We ran r2SCAN on HSE06 geometries on the (N_O + Ti_In) complex in cubic In2O3 (charge +3, spin 1/2, on the In site with 6 O at a mean 2.19 Å, about C1 symmetry, nucleus: In with 5 O at 2.10 to 2.16 Å, 3.53 Å from the atom with the most spin) (remark: the isotropic part lacks core polarization) and found that its isotropic part of the ¹¹⁵In hyperfine interaction is 7.82 MHz and its b(¹¹⁵In) (A∥ = a + 2b) is 2.42 MHz.
We ran DD-PBE0 on HSE06 geometries on the (Li_Zn + Mg_Zn) complex in monoclinic indium gallium zinc oxide InGaZnO4 (space group P2/m) (Ga and Zn ordered in rows, charge +1, spin 1, about Cs symmetry, nucleus: In with 6 O at 2.15 to 2.26 Å, 3.1 Å from the atom with the most spin, mean of 2 alike) (remark: the isotropic part lacks core polarization) and found that its isotropic part of the ¹¹⁵In hyperfine interaction is -13.7 MHz and its b(¹¹⁵In) (A∥ = a + 2b) is -0.38 MHz.
We ran PBEsol on HSE06 geometries on the (Fe_Ga + In_Ga) complex in gallium nitride GaN (charge 0, spin 5/2, about Cs symmetry, nucleus: In with 4 N at 2.10 to 2.11 Å, part of the defect, 3.21 Å from the atom with the most spin) (remark: the isotropic part lacks core polarization) and found that its isotropic part of the ¹¹⁵In hyperfine interaction is 13.8 MHz and its b(¹¹⁵In) (A∥ = a + 2b) is 2.11 MHz.
We ran HSE06 hybrid DFT on N on P's site next to a vacancy of P in zinc-blende InP (space group F-43m) (charge 0, spin 1/2, about C1 symmetry, nucleus: In with 1 N at 2.23 Å and 3 P at 2.58 to 2.59 Å, 3.72 Å from the atom with the most spin) (remark: this charge is never the stable one; the isotropic part lacks core polarization) and found that its isotropic part of the ¹¹⁵In hyperfine interaction is 179 MHz and its b(¹¹⁵In) (A∥ = a + 2b) is 8.49 MHz.